Simulation summary

Task: estimate the DFT (r2SCAN) result for orthorhombic Ni₅Hf in Cmmm, #65 (+3% (100) biaxial strain, out-of-plane dimension fixed).
Answer: ΔE vs. the undeformed cell 27.49 meV per atom and average in-plane stress (tensile positive) 11.32 GPa